{"formula": "Ti2WAl2", "sg": "C2/m", "case": "+1.2% biaxial strain in the (001) plane", "xc": "PET-OMat-S (machine-learned potential)", "volume [A^3/atom]": 16.4}
{"formula": "Fe2Au6Ag", "sg": "C2/m", "xc": "EAM (force field)", "volume [A^3/atom]": 15.7}